First-principles data

According to DFT (r2SCAN), HoTl₄In₅ in No. 65 (remark: 4f moments left out) has a net magnetization of 0.00 μB/atom.
At the DFT (r2SCAN) level, ordered Rb₀.₅Li₀.₅I in No. 33 shows a net magnetization of 0.00 μB/atom.
At the DFT (r2SCAN) level, Na₄AlGe in No. 129 shows a net magnetization of 0.00 μB/atom.
At the DFT (r2SCAN) level, arsenopyrite-type OsAsS shows a net magnetization of 0.00 μB/atom.
At the DFT (r2SCAN) level, Cu₂Th₃P₂O₄ in No. 139 shows a net magnetization of 0.00 μB/atom.
According to r2SCAN+rVV10, PbPdS in No. 198 has a net magnetization of 0.00 μB/atom.
According to DFT (r2SCAN), SrS₃ in No. 100 has a net magnetization of 0.00 μB/atom.
At the r2SCAN+rVV10 level, Li3AuTe2 in Ibam shows a net magnetization of 0.00 μB/atom.
At the DFT (r2SCAN) level, RuRhSb₂ in No. 4 shows a net magnetization of 0.00 μB/atom.
At the r2SCAN+rVV10 level, SrPb2Cl6 in P31m shows a net magnetization of 0.00 μB/atom.
According to DFT (r2SCAN), ThS₂ in No. 225 has a net magnetization of 0.00 μB/atom.
According to DFT (r2SCAN), CaSc₂ in No. 139 has a net magnetization of 0.00 μB/atom.
At the DFT (r2SCAN) level, Zr₄H₅ in No. 111 shows a net magnetization of 0.00 μB/atom.
At the DFT (r2SCAN) level, NaBeBN₂ in No. 46 shows a net magnetization of 0.00 μB/atom.
According to DFT (r2SCAN), K₃BF₆ in No. 225 has a net magnetization of 0.00 μB/atom.
At the r2SCAN+rVV10 level, CsAg2PS4 in C2/c shows a net magnetization of 0.00 μB/atom.
At the DFT (r2SCAN) level, Li2Hf3ON4 in Immm shows a net magnetization of 0.00 μB/atom.
According to DFT (r2SCAN), Rb2LiNiH6 in P-3m1 has a net magnetization of 0.10 μB/atom.
At the r2SCAN+rVV10 level, LiBaInAs₂ in No. 14 shows a net magnetization of 0.00 μB/atom.
At the r2SCAN+rVV10 level, Ca₂HgN in No. 164 shows a net magnetization of 0.00 μB/atom.
At the DFT (r2SCAN) level, cubic antiperovskite Ni₃GaN shows a net magnetization of 0.00 μB/atom.
According to DFT (r2SCAN), VCoP2 in P-3m1 has a net magnetization of 0.00 μB/atom.
According to DFT (r2SCAN), K₂ScPb₆ in No. 164 has a net magnetization of 0.00 μB/atom.
At the DFT (r2SCAN) level, V₁₂P₇ in No. 174 shows a net magnetization of 0.00 μB/atom.
According to DFT (r2SCAN), Al₃B₄N in No. 8 has a net magnetization of 0.00 μB/atom.
At the DFT (r2SCAN) level, MnAlSi in No. 107 shows a net magnetization of 0.00 μB/atom.
According to r2SCAN+rVV10, BaCa₂I₆ in No. 162 has a net magnetization of 0.00 μB/atom.
At the r2SCAN+rVV10 level, ordered CsBr₂.₅Cl₀.₅ in No. 11 shows a net magnetization of 0.00 μB/atom.
At the DFT (r2SCAN) level, VTcBC in No. 63 shows a net magnetization of 0.00 μB/atom.
At the DFT (r2SCAN) level, Li₄P₂S₆ in No. 162 shows a net magnetization of 0.00 μB/atom.
At the DFT (r2SCAN) level, TiWB₂ in No. 51 shows a net magnetization of 0.00 μB/atom.
According to r2SCAN+U, NaCuCo₂O₄ in No. 164 has a net magnetization of 0.00 μB/atom.